First-principles data

According to r²SCAN+rVV10, manganese diiodide (MnI<sub>2</sub>) (space group Ibam, no. 72) has a formation energy of -0.77 eV per atom. In experiments on MnI2 (P-3m1), the formation enthalpy is -58 kcal/mol (298 K).
According to r²SCAN+rVV10, Tl<sub>3</sub>Ti<sub>3</sub>I<sub>14</sub> (space group P-1, no. 2) (remark: the magnetic order is undecided) has a magnetic moment of 0.05 μB/atom.